Simulation summary

ωB97X-D3(BJ) predicts that gaseous P(OH)3⁻ (doublet, in loosely held pieces, anion of: trihydroxyphosphine) has a shortest P-O distance of 1.546 Å.
ωB97X-D3(BJ) gives gaseous PO(OH)2⁻ (singlet, anion of: dihydroxooxophosphorus) a shortest P-O distance (center to ligand) of 1.525 Å, a longest P-O distance (center to ligand) of 1.702 Å, a smallest O-P-O angle of 99 degrees and a largest O-P-O angle of 103 degrees.
ωB97X-D3(BJ) gives gaseous PO2F⁺ (doublet, cation of: fluorodioxophosphorus) a shortest P-O distance (center to ligand) of 1.427 Å, a longest P-O distance (center to ligand) of 1.546 Å, a P-F distance of 1.489 Å, a smallest F-P-O angle of 108 degrees, a largest F-P-O angle of 128 degrees and a O-P-O angle of 124 degrees.